First-principles data

Crystal  Symmetry  System  Theory  Remark  Result
CH₂CHCH₂ adsorbate on the Si termination of NiSi₂(111) with an existing CH₃ adlayer (5.2 CH₃ nm⁻²)  -  A = 1.15 nm²  rev-vdW-DF2  -  d_min(C–Si), adsorbate C to surface Si 1.94 Å; longest C–H bond in the adsorbed species 1.10 Å; maximum C-C bond length within the adsorbate 1.48 Å
H_i defect in amorphous In-Sn oxide, cation ratio In:Sn = 9:1  -  sample of 18 electron-trapping sites, Fermi energy at the conduction band edge  HSE06  a learned potential made the glass; not checked against measurements  percentage of sites favoring the +1 charge state energetically 100 %
dimerized Ge(100) (2×1) with a monolayer of H, one on each dimer atom  -  N atom (in F2N; bonded to 2 F, and to Ge of the surface) of reacted NF3 (split into F2N (on Ge) and F (on Ge)), surface coverage 0.78 nm⁻²  r2SCAN ΔSCF on r2SCAN+rVV10 geometries  not checked against measurements; other products may be lower; less sure, as electrons probably drifted into a level that the hole pulls down  XPS chemical shift of N 1s vs. N bonded to 3 F in NF₃(g) -7.87 eV; core-hole screening part of the N 1s CLS relative to N coordinated to 3 F in an isolated NF₃ molecule -3.55 eV
2H-MoS₂:N (P63/mmc, [N] = 5.8×10²⁰ cm⁻³, 1.56% of S sites)  -  non-SOC calculation, bulk layered phase, ordered array of charge-neutral dopants, undoped lattice constants from r2SCAN+rVV10  TASK on r2SCAN+rVV10 geometries  not checked against measurements  hole Fermi energy E_v − E_F of the undoped host at equal hole density in the rigid-band approximation 0.335 eV; density of states at the Fermi energy for a rigid-band model of the pristine host with equal hole density 2.8e+21 per eV per cm³
ordered Hf₀.₅Zr₀.₅O₂  #7  complex formed by a F substitutional on O and a Ta substitutional on Hf, atomically ordered alloy, global-minimum geometry for each charge state q  HSE06  the pair may not be bound; not checked against measurements  trace of the relaxation volume tensor for q = +2, E_F at the VBM -1.1 Å^3; relaxation volume at charge +2, Fermi level at the bottom of the conduction band 2.4 Å^3; dE_f/dε_∥ ((001) biaxial strain, tension positive, charge state +2, E_F = E_VBM) 4 meV/%; formation energy change per unit tensile strain under [100] uniaxial stress, q = +2, E_F at the valence band maximum -56 meV/%
4H-SiC  -  complex formed by a Si antisite on the C site and a H interstitial, C k-site, spin moment 1 μB at q = 0, 0 μB at q = -1, not the ground-state structure at q = 0 but a metastable one  HSE06  one charge is never the lowest (negative U)  (1−/0) thermodynamic transition level above the valence band edge 1.48 eV; (1−/0) thermodynamic transition level below the conduction band edge 1.66 eV
ferroelectric orthorhombic HfO₂  -  complex formed by a N substitutional on O and a N substitutional on O, most stable configuration of each charge state  r²SCAN  not checked against measurements  trace of the relaxation volume tensor for q = +1, E_F at the VBM 5.6 Å^3; relaxation volume at charge +1, Fermi level at the bottom of the conduction band 7.4 Å^3
diamond cubic Si  #227  complex formed by Bi on a lattice site and Pt on a lattice site, charge 0, spin 1/2, about Cs symmetry, nucleus: Pt with 3 Si at 2.31 to 2.33 Å and 1 Bi at 2.65 Å, part of the defect and with the most spin  HSE06  transition-metal guests' couplings missed their lab check; the ground state is unsure; much of the isotropic part may be the PAW potential's error; the orbital term is left out, and may be large  smallest-magnitude principal ¹⁹⁵Pt HFCC 1775 MHz; principal component of A(¹⁹⁵Pt) with the middle absolute value 1863 MHz; platinum-195 hyperfine interaction principal value of largest magnitude 2238 MHz; core-polarisation contribution to the ¹⁹⁵Pt Fermi-contact hyperfine constant -264 MHz
the reaction N2O* → NO* + N* on Mo(110) precovered with 2.9 (CH3)3CN per nm²  -  1.75 nm² cell  rev-vdW-DF2  this method missed its lab check on clean surfaces' barriers; an adsorbed state may be short-lived; it may split as it lands  transition-state energy relative to the adsorbed reactant 0.02 eV
tetragonal perovskite PbTiO₃  -  Ca substitutional on Ti  HSE06  -  nearest-neighbor Ca-O distance (charge state 0) 2.21 Å; off-centre displacement of the Ca atom at charge 0 0.07 Å; nearest-neighbor Ca-O distance (charge state -2) 2.18 Å; off-centre displacement of the Ca atom at charge -2 0.13 Å
β-Si₃N₄(0001) surface terminated with 6.0 NH₂ and 6.0 NH per nm²  -  band of the symmetric N-H stretch of weakly hydrogen-bonded NH2 bonded to Si (one mode per cell) at the reacting site after the step N-H* + N-HfCl3* → (N)2HfCl2* + HCl (earlier: HfCl4 binds at N-H and loses Cl as HCl), simulation cell of 1.5 nm²  r2SCAN+rVV10  such values missed their lab check in r2SCAN+rVV10; the product may have lower forms; rough for a hydrogen-bonded group  Morse-estimated fundamental ν_01 3393 1/cm
a-InGaO (In:Ga = 1:2)  -  O atom (bonded to 1 In and 2 Ga; 3.64 Å from the defect) at interstitial H (charge +1; as a hydroxyl; nearest metals Ga at 2.3 Å, In at 2.4 Å, In at 2.6 Å, Ga at 2.7 Å and In at 2.9 Å)  r²SCAN  such values missed their lab check; a learned potential made the glass; the sign means little, as η is near 1  ¹⁷O C_Q 4.63 MHz; quadrupolar asymmetry 0.93
initial complex formed between YCl₃ and CH₃OH in the gas phase before protolytic cleavage to Y(CH₃O)Cl₂ and HCl  -  spin-zero state  PBE0-D3(BJ)//ωB97X-D3(BJ)  not checked against measurements  ΔH_298 with respect to the isolated reactants -125.9 kJ mol⁻¹
Os  #194  vacancy-assisted Sb migration, occupying the Os lattice site, associated with a missing Os atom  PBEsol on r2SCAN geometries  not checked against measurements  activation energy for migration within the (001) plane 3.54 eV; upper bound on the 3D migration barrier 3.69 eV; maximum saddle-point energy of the dopant-moving jumps, with the lowest dopant–vacancy pair as zero 1.03 eV; impurity–vacancy binding energy (positive if attractive) 1.00 eV
zinc-blende BP  F-43m  Cu on B's site, charge -2, no free-carrier scattering, 1e20 defects/cm³  HSE06 (partly with r2SCAN force constants) + T-matrix and Boltzmann transport  the same calculation in r2SCAN missed its lab check on dopants that give free carriers; from a small supercell, whose images affect the defect strongly  phonon thermal conductivity at 300 K with the defect's mass mismatch but unchanged force constants 202 W m-1 K-1; LTC at 300 K with the defect modelled solely by changes in interatomic force constants 272 W m-1 K-1
clean GaP(001)-2×4 with mixed dimers  -  reaction H2S(g) → SH* + H* (dissociative adsorption; SH goes to the Ga atom and H to the P atom) at the two atoms of one dimer (bare Ga and bare P), 2.36 nm² cell  transition-state theory on r2SCAN+rVV10  this method missed its lab check on barriers  log_10 r for barrier crossing from the gas phase (r in s⁻¹ per unoccupied site, p = 1 Torr, T = 400 °C) 4.8; log_10 r for barrier crossing from the gas phase (r in s⁻¹ per unoccupied site, p = 1 Torr, T = 550 °C) 4.4; log_10 r for barrier crossing from the gas phase (r in s⁻¹ per unoccupied site, p = 1 Torr, T = 700 °C) 4.2; log10 k for the surface reaction of the adsorbed reactant (k in s⁻¹, 400 °C) 10.7; log10 k for the surface reaction of the adsorbed reactant (k in s⁻¹, 550 °C) 11.0; log10 k for the surface reaction of the adsorbed reactant (k in s⁻¹, 700 °C) 11.2
a-InGaO (In:Ga = 1:5)  -  O atom (bonded to 3 Ga; to 2 Ga without the defect; 3.50 Å from the defect) at interstitial H (charge +1; as a hydroxyl; nearest metals Ga at 2.3 Å, Ga at 2.5 Å, Ga at 2.6 Å, Ga at 2.7 Å and Ga at 2.9 Å)  HSE06 on r2SCAN geometries  such values missed their lab check; a learned potential made the glass  ¹⁷O C_Q 6.13 MHz
Cu-for-Mo substitution at the commensurate interface of tetragonal MoSi₂(110) with two-layer graphene  -  one solute atom in 0.71 nm², cells matched 4:13 at the surfaces, in-plane twist 13.9°, graphene strains 2.1% and 1.8%  r2SCAN+rVV10  the same calculation in r2SCAN missed its lab check; an idealized interface, with no sites tried inside the graphene  change in Griffith work of interfacial separation per solute atom (Rice-Wang, negative if embrittling), solute on the MoSi₂ fracture surface -0.21 eV; solute-induced change in the work of separation per unit area, with the solute left on the MoSi₂ fracture surface -0.05 J/m^2
cation-codoped polar orthorhombic HfO₂ containing Mg (6.25% of cation sites) and Nb (12.5% of cation sites)  -  zero pressure, one Hf₂₆Nb₄Mg₂O₆₄ SQS  r2SCAN+rVV10  -  effective coordination number of oxygen 3.3; average length of bonds to O 2.112 Å
TiO₂(101) (anatase), bare  -  reaction MeOH → OMe* + H* (dissociative adsorption), simulation cell of area 1.16 nm²  r2SCAN+rVV10  not checked against measurements  pre-reaction adsorption energy (negative = energetically favorable) -1.18 eV; E_rxn of the product vs. separated reactants -0.93 eV
CF₃C(O)CHC(CF)O on Al/Cu-terminated θ-CuAl₂(101)  -  -  rev-vdW-DF2  -  net Bader charge of the adsorbate -2.51 e; work-function difference between the surface with and without the adsorbate, one adsorbate per 1.88 nm² 0.30 eV; largest harmonic frequency of the adsorbed species 3138 1/cm
α-quartz SiO₂(0001) slab with a geminal hydroxyl coverage of 9.7 OH/nm²  -  ordered monolayer of the silanetriol C11H27NO3Si (O-H* + R-Si(OH)3 → O-Si(OH)2R* + H2O, R = 11-aminoundecyl), 2-molecule cell, 3.25 molecules/nm²  optB88-vdW on rev-vdW-DF2 geometries  this kind of calculation missed its lab check; such changes were mostly too negative; the silanes aren't cross-linked  coating-induced vacuum level shift without band bending 0.36 eV
gaseous Si(NH2)(OMe)3  -  name: aminotrimethoxysilane  G0W0@ωB97X-D3(BJ)//ωB97X-D3(BJ)  -  BE of occupied level 13 (levels counted from the highest, degeneracies grouped) 16.4 eV; BE of occupied level 14 (levels counted from the highest, degeneracies grouped) 17.2 eV; BE of occupied level 15 (levels counted from the highest, degeneracies grouped) 18.1 eV
O-vacancy defect near the interface of an amorphous ZrO₂ film on amorphous SiO₂  -  0.3 Å into the a-ZrO₂ from interface 1  HISS  one site in one model; a lower structure may be missing; the same calculation in HSE06 missed its lab check  E_t − E_v (+2/0), a-ZrO₂ 3.85 eV
IrAl  #221  vacancy-assisted Mg migration, occupying the Ir lattice site, associated with a missing Ir atom  RPBE on r2SCAN geometries  not checked against measurements  impurity–vacancy binding energy (positive if attractive) 0.10 eV
TaN  #187  (101̄0) cleavage with Pt replacing Ta atoms at the fracture plane, WC-type structure, 2.95 Pt per nm² or 1 per 4 primitive cells of the plane, neutral cell, cut between atomic planes 1.70 Å apart, with N outermost on one side and Ta on the other, with Pt in the crystal before cleaving  r²SCAN  r2SCAN probably overstates the clean faces' magnetism  Pt Bader charge -0.20 e; nearest Pt–N separation 2.245 Å; out-of-plane expansion at the sheet 0.05 Å
dissociation of adsorbed SiCl₃CH₃ into adsorbed CH₃ and SiCl₃ on Si/Ti-terminated C54-TiSi₂(131) (axis setting a < b < c)  -  -  harmonic transition-state theory on r2SCAN+rVV10//rev-vdW-DF2  the same calculation in rev-vdW-DF2 missed its lab check on barriers; the path may rise further; only an estimate, as no saddle converged; further bonds break past the saddle  200 °C forward rate constant, log10(k/s⁻¹) 4.6; 300 °C forward rate constant, log10(k/s⁻¹) 5.8; 400 °C forward rate constant, log10(k/s⁻¹) 6.7; common logarithm of the rate constant of the back reaction in s⁻¹ per site, at 300 °C and unit coverages -1.8; log10 of the fraction of gas-phase collisions with the surface that lead to reaction at 300 °C -2.1
NiSi  Pnma  MnP-type structure, axes b < a < c, in uniaxial strain normal to (001), lateral lattice held  r²SCAN  not well converged with the k-mesh, so an early peak may not be real; past the first instability in r2SCAN  true stress σ at a tensile strain of 12% 20.0 GPa; true stress σ at a tensile strain of 15% 21.3 GPa; true stress σ at a tensile strain of 18% 21.8 GPa; true stress σ at a tensile strain of 18.8% 21.9 GPa; true stress σ at a tensile strain of 19.5% 22.1 GPa
chd adsorbed on Rh(111) precovered with 1.9 (MeCp) per nm²  -  1.57 nm² cell, chd: 1,3-cyclohexadiene  r2SCAN+rVV10//rev-vdW-DF2  the same calculation in rev-vdW-DF2 missed its lab check on clean surfaces; the slab's lower magnetic state isn't used; the clean surface's cell may differ in width  adsorption energy penalty vs. the clean surface (positive = weaker binding) 0.28 eV
a single Ni adatom on Ir(100)  -  -  PBEsol  the same calculation in r2SCAN+rVV10 missed its lab check on barriers; functionals disagree on its spin  hopping barrier along the easiest diffusion direction 0.916 eV; barrier for replacement of a surface-layer atom by the adatom (exchange process) 1.439 eV
gaseous FeI(CO)2  -  name: dicarbonyliodoiron  binary-encounter-Bethe (BEB) theory on G0W0 levels//ωB97X-D3(BJ)  not checked against measurements  total electron impact ionisation cross-section at 8 eV 0.00107 Å²; total electron impact ionisation cross-section at 10 eV 0.650 Å²; total electron impact ionisation cross-section at 12 eV 1.98 Å²; total electron impact ionisation cross-section at 15 eV 3.82 Å²; total electron impact ionisation cross-section at 20 eV 6.54 Å²; total electron impact ionisation cross-section at 30 eV 10.8 Å²
pristine tungsten (110) substrate  -  C atom (in C2H6Ga; bonded to 3 H and Ga, and to W of the surface) of the adsorbed product of the step GaMe3 → GaMe2* + Me*, surface coverage 0.88 nm⁻²  RPBE ΔSCF on r2SCAN+rVV10 geometries  not checked against measurements; the product may have lower forms  chemical shift ΔE_b of the C 1s core level, vacuum-referenced by adding the adsorbate-free surface's work function, relative to C bound to 3 H and Ga in an isolated Ga(CH3)3 molecule -1.41 eV